Calculated properties

Task: estimate the r2SCAN meta-GGA result for NaBS2O8 (I-4).
Answer: net magnetic moment μ 0.00 Bohr magnetons per atom

Q: What does r²SCAN+rVV10 give for Na4Zn2SnGe (Pmmn)?
A: The net magnetic moment μ is 0.00 Bohr magnetons per atom.

Q: What does r²SCAN+rVV10 give for thallium hafnium bromide (Tl2HfBr6) (P2_1/c, No. 14)?
A: The net magnetic moment μ is 0.00 Bohr magnetons per atom.

Task: estimate the r2SCAN meta-GGA result for Li3Mn2Fe3O8 (P1).
Answer: net magnetic moment μ 0.31 Bohr magnetons per atom